crystal  space group  system  functional  computed bandgap [eV]  experiment
anatase titanium dioxide  -  uniaxial [100] strain of -0.75%  DD-PBE0  3.62  unstrained TiO2 (anatase, I41/amd): band gap 3.2 eV
FeRh2In  P4/mmm  under an applied pressure of 12 GPa  PBEsol  0.00  -
OsCu5  Cmmm  on the lattice of OsPt5  HSE06  0.00  -
SrGa5  P6/mmm  -  r2SCAN  0.00  -
TaAgAl  Imma  -  PBEsol  0.00  -
Ta2WGeSi5  C2  -  LDA  0.00  -
BaCuSn3  I4mm  +1% biaxial strain in the (100) plane  r2SCAN  0.00  -
Hf2ZnN  R-3m  -1.2% biaxial strain in the (0001) plane  MS-B86bl  0.00  -
Ti2TaCu  P4/mmm  -  HSE06  0.00  -
CoV  Pm-3m  -  HSE06  0.00  -
ScGaN2  Cm  +2% uniaxial strain along [010]  DD-r2SCANH  3.23  -
LaY2In  P4/mmm  -  r2SCAN  0.00  -
Sb4AlNAs4  I-4  keeping the Sb4GaNAs4 lattice  r2SCAN  0.00  -
Rh2PtAl3  P4/mmm  keeping the Rh2CuAl3 lattice  vdW-DF3-opt1  0.00  -
Mg2Ge2PBi3  C2  applied [001]–[010] shear of +6.75%  M11  3.76  -
BaRh2Ge2  I4/mmm  keeping the BaAg2Ge2 lattice  PBEsol  0.00  -